First-principles data

At the PET-OMAD-S (machine-learned potential) level, PdTe2 (P-3m1) (+2.25% shear strain between [1-100] and [0001]) (remark: without LO-TO splitting) shows a highest phonon wavenumber at q = 0 (without LO–TO splitting) of 181 1/cm.

According to PET-OMat-S (machine-learned potential), PbSi4C5 (R3m) (remark: without LO-TO splitting) has a highest phonon wavenumber at q = 0 (without LO–TO splitting) of 899 1/cm.

At the GGA-PBE level, AlGaIn₂Sb₄ (Cm) (remark: without LO-TO splitting) shows a highest phonon wavenumber at q = 0 (without LO–TO splitting) of 294 1/cm.

At the r²SCAN level, SnZrBa₂O₆ (Fm3̄m) (sheared by +1.2% between the [001] and [110] axes) (remark: without LO-TO splitting) shows a highest phonon wavenumber at q = 0 (without LO–TO splitting) of 776 1/cm.